Calculated properties

Boltzmann equation in PET-MAD (on a structure that the potential relaxed and DFT didn't) gives zinc fluoride [I4/m, No. 87] (temperature: 300) a mean lattice thermal conductivity κL at room temperature (BTE, machine learning potential) of 3.70 W/m-K, a lattice thermal conductivity (LTC) along the highest-LTC direction, MLFF-based BTE, 300 K of 6.60 W/m-K, a Boltzmann-transport lattice thermal conductivity κl along the poorest-conducting direction at room temperature from a machine-learned force field of 2.30 W/m-K, a ratio of maximum to minimum directional lattice thermal conductivity at room temperature from the Boltzmann transport equation with a machine learning interatomic potential of 2.88, a MLIP-BTE average κ_lat at room temperature with no isotope scattering of 3.70 W/m-K and an average phonon linewidth as a percentage of frequency at room temperature from a BTE calculation with a machine learning potential (MLP) of 4.2 %.
Boltzmann equation in PET-OMat, on a structure that the potential relaxed and DFT didn't gives Br4 La2 Os1 Y2 [C2/c, No. 15] (temperature: 300) a mean lattice thermal conductivity κL at room temperature (BTE, machine learning potential) of 0.45 W/m-K, a lattice thermal conductivity (LTC) along the highest-LTC direction, MLFF-based BTE, 300 K of 0.73 W/m-K, a Boltzmann-transport lattice thermal conductivity κl along the poorest-conducting direction at room temperature from a machine-learned force field of 0.31 W/m-K, a ratio of maximum to minimum directional lattice thermal conductivity at room temperature from the Boltzmann transport equation with a machine learning interatomic potential of 2.38, a MLIP-BTE average κ_lat at room temperature with no isotope scattering of 0.45 W/m-K and an average phonon linewidth as a percentage of frequency at room temperature from a BTE calculation with a machine learning potential (MLP) of 4.9 %.
Boltzmann equation in PET-MAD, on a structure that the potential relaxed and DFT didn't predicts that Hg2GeO4 [Fddd] (temperature: 300) has a mean lattice thermal conductivity κL at room temperature (BTE, machine learning potential) of 3.02 W/m-K, a lattice thermal conductivity (LTC) along the highest-LTC direction, MLFF-based BTE, 300 K of 4.83 W/m-K, a ratio of maximum to minimum directional lattice thermal conductivity at room temperature from the Boltzmann transport equation with a machine learning interatomic potential of 3.74, a MLIP-BTE average κ_lat at room temperature with no isotope scattering of 3.03 W/m-K, an average phonon linewidth as a percentage of frequency at room temperature from a BTE calculation with a machine learning potential (MLP) of 3.2 % and an off-diagonal fraction κOD/κL at room temperature (phonon Boltzmann transport, MLFF) of 9 %.
Boltzmann equation in PET-MAD, on a structure that the potential relaxed and DFT didn't predicts that Ag1 B2 O6 Ta1 [R-3, No. 148] (temperature: 300) has a mean lattice thermal conductivity κL at room temperature (BTE, machine learning potential) of 3.67 W/m-K, a lattice thermal conductivity (LTC) along the highest-LTC direction, MLFF-based BTE, 300 K of 4.47 W/m-K, a Boltzmann-transport lattice thermal conductivity κl along the poorest-conducting direction at room temperature from a machine-learned force field of 2.07 W/m-K, a ratio of maximum to minimum directional lattice thermal conductivity at room temperature from the Boltzmann transport equation with a machine learning interatomic potential of 2.16, a MLIP-BTE average κ_lat at room temperature with no isotope scattering of 3.70 W/m-K and an average phonon linewidth as a percentage of frequency at room temperature from a BTE calculation with a machine learning potential (MLP) of 2.2 %.
Boltzmann equation in PET-OMAD (on a structure that the potential relaxed and DFT didn't) gives Ge1 Pt1 S1 [Pca21, No. 29] (temperature: 300) a mean lattice thermal conductivity κL at room temperature (BTE, machine learning potential) of 26.10 W/m-K, a lattice thermal conductivity (LTC) along the highest-LTC direction, MLFF-based BTE, 300 K of 28.20 W/m-K, a Boltzmann-transport lattice thermal conductivity κl along the poorest-conducting direction at room temperature from a machine-learned force field of 23.6 W/m-K, a ratio of maximum to minimum directional lattice thermal conductivity at room temperature from the Boltzmann transport equation with a machine learning interatomic potential of 1.19, a MLIP-BTE average κ_lat at room temperature with no isotope scattering of 27.10 W/m-K and an average phonon linewidth as a percentage of frequency at room temperature from a BTE calculation with a machine learning potential (MLP) of 0.3 %.
Boltzmann equation in PET-MAD, on a structure that the potential relaxed and DFT didn't gives strontium hydride [Fm-3m, No. 225] (temperature: 300) a mean lattice thermal conductivity κL at room temperature (BTE, machine learning potential) of 32.78 W/m-K, a lattice thermal conductivity (LTC) along the highest-LTC direction, MLFF-based BTE, 300 K of 32.78 W/m-K, a Boltzmann-transport lattice thermal conductivity κl along the poorest-conducting direction at room temperature from a machine-learned force field of 32.78 W/m-K, a ratio of maximum to minimum directional lattice thermal conductivity at room temperature from the Boltzmann transport equation with a machine learning interatomic potential of 1.00, a MLIP-BTE average κ_lat at room temperature with no isotope scattering of 33.57 W/m-K and an average phonon linewidth as a percentage of frequency at room temperature from a BTE calculation with a machine learning potential (MLP) of 1.8 %.
Boltzmann equation in PET-MAD, on a structure that the potential relaxed and DFT didn't predicts that Be4 Pd2 S3 Se3 [P-4m2, No. 115] (temperature: 300) has a mean lattice thermal conductivity κL at room temperature (BTE, machine learning potential) of 15.13 W/m-K, a lattice thermal conductivity (LTC) along the highest-LTC direction, MLFF-based BTE, 300 K of 20.54 W/m-K, a Boltzmann-transport lattice thermal conductivity κl along the poorest-conducting direction at room temperature from a machine-learned force field of 4.30 W/m-K, a ratio of maximum to minimum directional lattice thermal conductivity at room temperature from the Boltzmann transport equation with a machine learning interatomic potential of 4.78, a MLIP-BTE average κ_lat at room temperature with no isotope scattering of 16.30 W/m-K and an average phonon linewidth as a percentage of frequency at room temperature from a BTE calculation with a machine learning potential (MLP) of 0.5 %.
Boltzmann equation in PET-MAD, on a structure that the potential relaxed and DFT didn't predicts that Na2 Ni3 O8 Zn1 [C2/m, No. 12] (temperature: 300) has a mean lattice thermal conductivity κL at room temperature (BTE, machine learning potential) of 5.86 W/m-K, a lattice thermal conductivity (LTC) along the highest-LTC direction, MLFF-based BTE, 300 K of 8.13 W/m-K, a Boltzmann-transport lattice thermal conductivity κl along the poorest-conducting direction at room temperature from a machine-learned force field of 2.06 W/m-K, a ratio of maximum to minimum directional lattice thermal conductivity at room temperature from the Boltzmann transport equation with a machine learning interatomic potential of 3.94, a MLIP-BTE average κ_lat at room temperature with no isotope scattering of 5.94 W/m-K and an average phonon linewidth as a percentage of frequency at room temperature from a BTE calculation with a machine learning potential (MLP) of 2.6 %.
Boltzmann equation in PET-MAD, on a structure that the potential relaxed and DFT didn't gives Fe2 Ru1 Te6 [Pnnm, No. 58] (temperature: 300) a mean lattice thermal conductivity κL at room temperature (BTE, machine learning potential) of 12.56 W/m-K, a lattice thermal conductivity (LTC) along the highest-LTC direction, MLFF-based BTE, 300 K of 13.60 W/m-K, a Boltzmann-transport lattice thermal conductivity κl along the poorest-conducting direction at room temperature from a machine-learned force field of 10.93 W/m-K, a ratio of maximum to minimum directional lattice thermal conductivity at room temperature from the Boltzmann transport equation with a machine learning interatomic potential of 1.24, a MLIP-BTE average κ_lat at room temperature with no isotope scattering of 13.23 W/m-K and an average phonon linewidth as a percentage of frequency at room temperature from a BTE calculation with a machine learning potential (MLP) of 0.5 %.
Boltzmann equation in PET-MAD, on a structure that the potential relaxed and DFT didn't predicts that Ba1 Ga2 Te4 [Cccm, No. 66] (temperature: 300, grain: 50) has a mean lattice thermal conductivity κL at room temperature (BTE, machine learning potential) of 1.56 W/m-K, a lattice thermal conductivity (LTC) along the highest-LTC direction, MLFF-based BTE, 300 K of 2.28 W/m-K, a Boltzmann-transport lattice thermal conductivity κl along the poorest-conducting direction at room temperature from a machine-learned force field of 1.12 W/m-K, a ratio of maximum to minimum directional lattice thermal conductivity at room temperature from the Boltzmann transport equation with a machine learning interatomic potential of 2.04, a MLIP-BTE average κ_lat at room temperature with no isotope scattering of 1.58 W/m-K and an average phonon linewidth as a percentage of frequency at room temperature from a BTE calculation with a machine learning potential (MLP) of 1.5 %.
Boltzmann equation in PET-MAD, on a structure that the potential relaxed and DFT didn't predicts that K1 Se2 Tl1 [I4/mcm, No. 140] (temperature: 300) has a mean lattice thermal conductivity κL at room temperature (BTE, machine learning potential) of 1.47 W/m-K, a lattice thermal conductivity (LTC) along the highest-LTC direction, MLFF-based BTE, 300 K of 2.90 W/m-K, a Boltzmann-transport lattice thermal conductivity κl along the poorest-conducting direction at room temperature from a machine-learned force field of 0.76 W/m-K, a ratio of maximum to minimum directional lattice thermal conductivity at room temperature from the Boltzmann transport equation with a machine learning interatomic potential of 3.83, a MLIP-BTE average κ_lat at room temperature with no isotope scattering of 1.48 W/m-K and an average phonon linewidth as a percentage of frequency at room temperature from a BTE calculation with a machine learning potential (MLP) of 4.1 %.
Boltzmann equation in PET-MAD, on a structure that the potential relaxed and DFT didn't gives barium hafnium sulfide [Pnma, No. 62] (temperature: 300) a mean lattice thermal conductivity κL at room temperature (BTE, machine learning potential) of 1.93 W/m-K, a lattice thermal conductivity (LTC) along the highest-LTC direction, MLFF-based BTE, 300 K of 2.11 W/m-K, a Boltzmann-transport lattice thermal conductivity κl along the poorest-conducting direction at room temperature from a machine-learned force field of 1.80 W/m-K, a ratio of maximum to minimum directional lattice thermal conductivity at room temperature from the Boltzmann transport equation with a machine learning interatomic potential of 1.17, a MLIP-BTE average κ_lat at room temperature with no isotope scattering of 1.93 W/m-K and an average phonon linewidth as a percentage of frequency at room temperature from a BTE calculation with a machine learning potential (MLP) of 3.6 %.